First-principles data

r2SCAN meta-GGA gives ZnSe (F-43m) with Li replacing 3.12% of the Zn atoms (6.9×10²⁰ cm⁻³) (periodic array of neutral dopants, at the undoped r2SCAN lattice, no spin-orbit coupling) (remark: the same calculation in HSE06 missed its lab check) a calculated Eg(doped) − Eg(undoped), taken between host-like band edges of 0.061 eV. harmonic transition-state theory on optB88-vdW//rev-vdW-DF2 gives the reaction MoH2(EtCp)2* → MoH2(cyclo[C(CH2CH2)CHCHCHCH])(EtCp)* + H* on Mo(110) precovered with 9.1 NH per nm² (1.75 nm² cell) (remark: the same calculation in rev-vdW-DF2 missed its lab check on clean surfaces' barriers; the layer rearranges into a higher form than its reference, and a lower one may exist; an adsorbate's ring lies on the surface, and has nearly left its metal; the layer has a lower arrangement that the search missed; the program warned about an electronic state; may be too fast, as any rise to the separated fragments isn't counted) a log10(kf/s⁻¹) at 200 °C of -0.3, a log10(kf/s⁻¹) at 300 °C of 1.8 and a log10(kf/s⁻¹) at 400 °C of 3.3. PBEsol on r2SCAN geometries predicts that Re on Ir's site in amorphous Ir45Ta55 (mean over sites) (remark: not checked against measurements; a learned potential made the glass; only 2 sites gave a value) has a substitutional energy with respect to bulk rhenium and bulk iridium of 0.92 eV. LC-ωPBE-D3(BJ)/SMD//B3LYP-D4 gives the Zr-O hydrolysis step in acidic wet etching of ZrO2 (modeled by the Zr(OH)3-OZr(OH)3 cluster) with aqueous H3O⁺ (3 further explicit waters, etchant at 1 mol/L, hydrolysis) (remark: this method missed its lab check; includes the metal's uptake of water; the metal may hold too few waters; forms with a further bridge, which can be much lower, were left out) a G(reactant complex) − G(separated reactants) at 25 °C of -103.5 kJ/mol and a free energy barrier to Zr–O bond breaking measured from the isolated reactants at 25 °C of -52.3 kJ/mol. ωB97X-D3(BJ) predicts that the gas-phase protolysis HfF4 + PH3 → Hf(PH2)F3 + HF has an entropy of reaction at 298 K and 1 bar of 20.3 J/(mol K) and a ΔZPVE from reactants to products of -1.1 kJ/mol. LC-ωPBE-D3(BJ)/SMD//B3LYP-D4 gives the aqueous cleavage of the Si-Si bond of Si(SiH3)2F-SiH3 (a cluster model of silicon) by water (helped by H3PO4) (3 further explicit waters, etchant at 1 mol/L, associative path) (remark: this method missed its lab check) a maximum Gibbs energy rise from the reactants or any minimum to a later transition state at 25 °C of 123.9 kJ/mol and a log₁₀(k_TST/s⁻¹) per bond (25 °C, [etchant] = 1 M) of -8.9. rev-vdW-DF2 predicts that Ni(CH2CCH2) adsorbed on Ni-terminated δ-Ni2Si(100) (axes b < a < c) precovered with 8.6 SiCl per nm² (1.05 nm² cell) (remark: this method missed its lab check on clean surfaces; the layer has a lower arrangement that the search missed; it binds differently on the clean surface) has an adsorption energy relative to that on the clean surface (positive = destabilized) of 2.52 eV. rev-vdW-DF2 gives CH2CHCHC* dissociation to CHCHCHC* + H* at the (100) surface of iridium a TS C···H distance (bond cleavage) of 1.52 angstrom, a modulus of the imaginary harmonic frequency of the transition structure on a rigid slab of 781 cm⁻¹, a total net Bader charge of the adsorbed species in the TS geometry of -0.53 e and a ZPVE correction to the forward barrier height of -0.11 eV. r2SCAN meta-GGA predicts that V_O near the a-SiO2/β-Ga2O3(-201) interface (6.1 Å into the β-Ga2O3 from interface 2, at a site bonded to 4 Ga) (remark: one site in one model; shallow levels aren't counted) has a favoured charge state q at EF = E_VBM of β-Ga2O3 of 2 e and a most stable charge state q with Fermi level at the conduction-band minimum of β-Ga2O3 of 0.00 e. DFT-LDA gives α-PbO2-structured TiO2 with 1 Lu_Ti and 1 Ta_Ti substitutions in 16 formula units (lowest arrangement found, stress-free) (remark: the same calculation in r2SCAN+rVV10 missed its lab check; the rutile cell can't hold a distortion that may lower it; these methods wrongly put other TiO2 phases below rutile; the α-PbO2-type cell's phonons weren't tested) an energy difference ΔE relative to the rutile structure of -45.0 meV per formula unit. LAK with a full core hole on r2SCAN geometries gives the O atom (of those within 4 Å) whose 1s level changes most at an O vacancy (charge +2) in amorphous InGaZnO_x (In/Ga/Zn molar ratio 1/2/1) (remark: such values missed their lab check; a learned potential made the glass; some sites aren't minima in HSE06; some sites include a lasting rearrangement of the glass) an arithmetic mean of the oxygen K-edge onsets of 34 sites (defined at 0.25 Mb, 1 eV spectral broadening, energy axis calibrated with the measured ZnO peak) of 531.97 eV, a photon energy at which the O K-edge absorption cross-section rises to 0.25 Mb (lowest of 34 sites, 1 eV broadening, calibrated on the experimental ZnO peak) of 530.28 eV, an O K-edge XANES onset energy (maximum across 34 sites, 0.25 Mb cross-section criterion, 1 eV broadening, energy scale aligned with the measured ZnO peak) of 533.16 eV, a 1σ width of the distribution of O K-edge absorption onset energies over 34 sites of 0.53 eV, an O K-edge XANES onset at 0.25 Mb (mean of the 6 sites with 2 Ga and 1 Zn nearest neighbours, broadened by 1 eV, energy scale aligned to the measured ZnO peak) of 532.32 eV and an O K-edge XANES onset at 0.25 Mb (mean of the 3 sites with 2 Ga and 2 Zn nearest neighbours, broadened by 1 eV, energy scale aligned to the measured ZnO peak) of 532.35 eV. harmonic transition-state theory on rev-vdW-DF2 gives the reaction Ru(CH3)Cp(CO)2* → Ru(cyclo[CCHCHCHCH])(CH3)(CO)2* + H* on Ru(0001) precovered with 6.3 CH3 per nm² (1.59 nm² cell) (remark: this method missed its lab check on clean surfaces' barriers; the layer rearranges into a higher form than its reference, and a lower one may exist; the search may have missed a lower arrangement of the layer; any barrier to entering the layer is left out; may be too fast, as any rise to the separated fragments isn't counted) a log10 of the reactive sticking coefficient at 300 °C, neglecting site blocking by the layer of -0.2.